harmonic transition-state theory on optB88-vdW//rev-vdW-DF2 run on the reaction AlCl3* → AlCl2* + Cl* on Rh(211) (remark: the same calculation in rev-vdW-DF2 missed its lab check on barriers; it probably has a faster way to split) finished: log10(k_f/s⁻¹) at 200 °C = 12.2, log10(k_f/s⁻¹) at 300 °C = 12.3, log10(k_f/s⁻¹) at 400 °C = 12.3, log10 of the reverse rate constant in s⁻¹ at 300 °C, per site at unit coverages = 8.8, log10 of the fraction of gas-phase collisions with the surface that lead to reaction at 300 °C = 0.0
optB88-vdW//rev-vdW-DF2 run on CH2CHCHCH on Si-terminated hexagonal MoSi2(10-11) (remark: the same calculation in rev-vdW-DF2 missed its lab check) finished: formation energy relative to CH4(g) and H2(g) = 3.45 eV
rev-vdW-DF2 run on hydroxylated bixbyite In2O3(111), with 3.4 bridging OH per nm², band of the Si-O stretch of O bonded to two In and Si (one mode per cell) at the reacting site after the step O-H* + SiMe3(NMe2) → O-SiMe3* + HNMe2, 1.8 nm² cell (remark: such values missed their lab check in r2SCAN+rVV10; the product may have lower forms) finished: harmonic frequency ω = 891 cm-1
DFT-HSE06 run on Au adsorbed on free-standing single-layer 2H-MoS2 (remark: not checked against measurements) finished: defect formation energy in the neutral charge state, with the Au chemical potential set by fcc Au = 2.47 eV
DFT-r2SCAN run on amorphous 3:1:1 indium-gallium-zinc oxide, In atom (neighbours O at 2.05, 2.12, 2.18 and 2.19 Å; H at 1.72 Å; nearest metal In at 3.02 Å; 1.72 Å from the defect) at an O vacancy holding one H (charge 0; as H on metal; the missing O was bonded to 3 In and 1 Ga; nearest metals Ga at 1.6 Å, In at 2.3 Å, In at 2.5 Å, In at 3.6 Å and Ga at 3.8 Å) (remark: a learned potential made the glass; it may ionize in a larger cell; this form is never the stable one in HSE06) finished: s-orbital spin population in the atom's PAW sphere = -0.004 electrons, spin-up minus spin-down p occupancy of the atom's PAW sphere = 0.002 electrons, spin-up minus spin-down d occupation in the atom's PAW sphere = 0.008 electrons
transition-state theory with Eckart tunneling on ωB97M-V//ωB97X-D3(BJ) run on Al(CH3)2Cl + SiH2Cl2 → Al(SiHCl2)(CH3)Cl + CH4 (silylation, gas phase) (remark: not checked against measurements) finished: log10 of the per-collision reaction probability at 100 °C in the high-pressure limit = -25.6, log10 of the per-collision reaction probability at 200 °C in the high-pressure limit = -21.4, log10 of the per-collision reaction probability at 300 °C in the high-pressure limit = -18.6, log10 of the per-collision reaction probability at 400 °C in the high-pressure limit = -16.6
transition-state theory on HSE06-D3(BJ)//r²SCAN+rVV10 run on amorphous Si3N4 surface with 4.3 NH2 nm⁻² and 4.3 NH nm⁻², CF3COOH adsorbed, supercell area 1.16 nm², p_gas = 10 Pa (remark: not checked against measurements; one patch of a glass that a learned potential made; the slab has a lower form) finished: log10 of the fractional coverage of physisorbed or chemisorbed intact molecules in equilibrium with the gas at 250 °C, not counting reactions = -4.8
DFT-r2SCAN run on interstitial O in amorphous In-Zn-O with an In/Zn atomic ratio of 2/1, charge -2, as an oxide ion, with O bonded to In at 2.11 Å, In at 2.19 Å, In at 2.24 Å, In at 2.30 Å (remark: a learned potential made the glass) finished: highest harmonic wavenumber of the defect with the host atoms frozen = 560 cm-1, Bader charge of that O = -1.29 e
DFT (LDA) run on (Zn, Hf)-codoped w-AlN with Zn on 12.5% and Hf on 12.5% of cation sites, zero stress, single Al36Zn6Hf6N48 SQS, monodomain state (remark: not checked against measurements) finished: piezoelectric modulus e33 = 2.44 C m⁻², piezoelectric modulus e31 = -0.82 C m⁻², piezoelectric modulus e15 = -0.32 C m⁻², e31,f piezoelectric coefficient of a substrate-clamped film = -2.02 C m⁻²
ωB97M-V without VV10//ωB97X-D3(BJ) run on gaseous GaMe2(OiPr), name: isopropoxodimethylgallium (remark: not checked against measurements) finished: static electronic polarizability (α_xx + α_yy + α_zz)/3 = 14.4 Å^3
RPBE run on N-Si2Al dangling bond near the polar Al0.25Ga0.75N/Si3N4 interfaces, 1.2 Å into the amorphous Si3N4 from interface 1, the metal face, (0001), of Al0.25Ga0.75N against Si3N4, total charge 0, reaction: N• + H2 → N-H + H (remark: one path at one site in one model; the released atom ends up bonded, not free; an end point may not be fully relaxed; not checked against measurements) finished: reverse energy barrier = 0.48 eV
ωB97X-D3(BJ) run on transition state for CH3CH2OH + SiCl(OSiH3)3 → HCl + Si(OSiH3)3(OCH2CH3) in the gas phase, singlet path; second reactant: a molecular model of a chloride; surface modeled: silica finished: breaking H–O bond length = 0.97 angstrom, Mayer bond order of the scissile hydrogen–oxygen bond = 0.88, breaking Si–Cl bond length = 2.28 angstrom, Mayer bond order of the scissile silicon–chlorine bond = 0.79, length of the developing hydrogen–chlorine bond = 2.17 angstrom, BO_Mayer(H–Cl) of the forming bond = 0.09
RPBE + Boltzmann transport run on Cd3In [Pm-3m] (remark: the same calculation in r2SCAN missed its lab check; the lattice has imaginary phonons at 295 K in one or more functionals) finished: phonon-limited electrical resistivity at 295 K = 14.2 μΩ-cm, phonon-limited electrical resistivity at 373 K = 18.0 μΩ-cm, phonon-limited electrical resistivity at 673 K = 32.6 μΩ-cm
rev-vdW-DF2 + harmonic transition-state theory run on C diffusion into the Pd(111) surface, C areal density 1.7 nm⁻², from the energetically preferred site in the top 2.15 Å to that 2.15–4.3 Å below the surface finished: lg(k/s⁻¹) at 200 °C = -6.0, lg(k/s⁻¹) at 300 °C = -2.7, lg(k/s⁻¹) at 400 °C = -0.4
RPBE//rev-vdW-DF2 run on decomposition of surface-bound CO2 to surface-bound CO and O on Mo(110) already carrying 6.2 O adatoms per nm², supercell area of 1.12 nm² (remark: the layer rearranges into a higher form than its reference, and a lower one may exist; any barrier to entering the layer is left out) finished: transition-state energy relative to the gas-phase reactant = 0.35 eV
DFT-r2SCAN run on amorphous 5:1:3 indium-gallium-zinc oxide, O atom (bonded to 3 In and 1 Zn; 3.33 Å from the defect) at an O vacancy (charge +2; the missing O was bonded to 2 In and 1 Zn; nearest metals Zn at 2.2 Å, In at 2.3 Å, In at 2.7 Å, Zn at 3.2 Å and In at 3.3 Å) (remark: such values missed their lab check; a learned potential made the glass) finished: ¹⁷O C_Q = 3.38 MHz, quadrupolar asymmetry = 0.73